Simulation summary

amorphous In-Ga-O with In:Ga = 1:5, O atom (bonded to 3 In and 1 Ga; 3.10 Å from the defect) at interstitial H (charge +1; as a hydroxyl; nearest metals Ga at 2.3 Å, In at 2.4 Å, Ga at 2.5 Å, In at 2.7 Å and Ga at 2.8 Å) by DFT (r2SCAN) (remark: such values missed their lab check; a learned potential made the glass) → quadrupole coupling C_Q of ¹⁷O -2.23 MHz, field-gradient asymmetry η 0.48